DFT results

| formula | symmetry | method | result | observed |
|---|---|---|---|---|
| BaInO3 | Pm-3m | DFT-r2SCAN | mass per unit volume 6.58 g cm⁻³; decomposition energy (negative if stable) 140 meV/atom; E_coh per atom 4.60 eV atom⁻¹; density of states at the Fermi energy 0.61 per eV per atom | - |
| Ca2IrO6Rh | C2/m | DFT-r2SCAN | mass per unit volume 6.98 g cm⁻³; E_coh per atom 5.28 eV atom⁻¹; density of states at the Fermi energy 0.24 per eV per atom | - |
| CoNbO4 | C2/m | DFT-r2SCAN | mass per unit volume 5.10 g cm⁻³; decomposition energy (negative if stable) 38 meV/atom; E_coh per atom 5.95 eV atom⁻¹ | - |
| rock-salt BaS | Fm-3m | DFT-r2SCAN | mass per unit volume 4.24 g cm⁻³; E_coh per atom 4.92 eV atom⁻¹ | density = 4.25 g/cm³, cohesive energy = 218 kcal/mol |